Computed values

According to r2SCAN+rVV10, Mg4Te3S (space group P-4m2) has a lattice thermal conductivity along a at 300 K by the Boltzmann equation in r2SCAN of 8.75 W/(m K), a lattice thermal conductivity along b at 300 K by the Boltzmann equation in r2SCAN of 8.75 W/(m K), a lattice thermal conductivity along c at 300 K by the Boltzmann equation in r2SCAN of 6.19 W/(m K), a free path beyond which half of the heat is carried at 300 K by the Boltzmann equation in r2SCAN of 79.2 nm, a mean lattice thermal conductivity with one isotope of each element at 300 K by the Boltzmann equation in r2SCAN of 8.20 W/(m K) and a share of the heat-carrying phonons' scattering that is by four-phonon collisions at 300 K by the Boltzmann equation in r2SCAN of 14.3 %.